Task: estimate the r²SCAN with HSE06 band edges result for a N vacancy in rock-salt scandium mononitride (space group Fm3̄m, #225) (in the growth that favours it most) (remark: further charges may be stable; Its formation energy is below zero at every Fermi level, so either the crystal takes up this defect in bulk, or a competing phase that would limit it isn't listed).
Answer: formation energy (charge +2, Fermi level at VBM) -2.32 eV

Q: What does r²SCAN with HSE06 band edges give for a P antisite on the Ga site in CuPt-ordered InGaP₂ (in the growth that favours it most)?
A: The formation energy (charge +2, Fermi level at VBM) is 0.50 eV, the formation energy (charge +1, Fermi level at VBM) is 1.05 eV, the formation energy (charge 0, Fermi level at VBM) is 1.89 eV, the formation energy (charge -1, Fermi level at VBM) is 3.56 eV and the formation energy (charge -2, Fermi level at VBM) is 5.37 eV.